[r²SCAN] orthorhombic nickel monosilicide (Pnma, orthorhombic), defect complex of As_Si with off-centre C_Ni, MnP type structure, 96-site supercell, 3.09 Å apart, on lattice sites 2.39 Å apart, sharing no host neighbours, C beside 4 Si and 1 Ni: shortest C-Si distance = 1.89 Å, displacement of C off the lattice site = 0.91 Å